{"compound": "triclinic C32H36FeN4", "space_group": "P-1", "method": "r2SCAN+rVV10", "magnetization [T]": 0.039}
{"compound": "HfZr3Co8", "space_group": "R3m", "method": "r²SCAN", "magnetization [T]": 0.57, "spin polarization at EF [%]": 27}